Computed values

With AM05, we obtain for the (110) face of NiCoFe2 (P4/mmm, #123) (4.1 Å film) (remark: doubtful: it includes the strain energy of another functional's geometry) a surface energy γ of 2.60 J/m².
Calculations on Rh_Ti^{×} in L12 Rh3Ti (32-atom cell) with PBEsol yield a mean density of states in a window of roughly ±0.4 eV centred on EF of 0.876 states/eV per atom.
Calculations on GaAl4InN6 (Cm, #8) with PBE yield a volume of 11.6 Å³ per atom.
Calculations on BiSrSbO6 (P312, #149) with BLYP+D4 yield a direction-averaged hole mass mh (harmonic mean) of 3.649 m_e, a GH of 42.03 GPa, an E_VRH of 108.2 GPa, a highest zone-center phonon frequency of the computed cell of 603.6 cm-1, a ΔH_mix relative to SrBi2O6 (P-31m) and SrSb2O6 (P-31m) of 3.487 meV atom⁻¹ and a Poisson's ratio (Voigt–Reuss–Hill average) of 0.286.
With HSE06@PBE, we obtain for WAg4O4 (I4/mmm, #139) a calculated bandgap energy of 1.17 eV.
As measured, TiO2 (phase not stated) has an ionisation energy of 7.3 eV. Calculations on the (010) face of TiO2 (Pnma, #62) (3.8 Å film) with LDA yield an E_vac − E_VBM of 8.13 eV.
Calculations on MoZrN2 (P-6m2, #187) with PBEsol yield a mean density of states in a window of roughly ±0.4 eV centred on EF of 0.516 states/eV per atom, a GH of 137.4 GPa, an E_VRH of 358.4 GPa, a C11 of 489.4 GPa, a C12 of 198.0 GPa and a C13 of 231.9 GPa.
Calculations on ordered AlSb0.5As0.5 (P-4m2, #115) with PET-MAD-S 1.6 (machine-learned potential) yield a ΔH_mix relative to AlSb (F-43m) and AlAs (F-43m) of 36.12 meV atom⁻¹.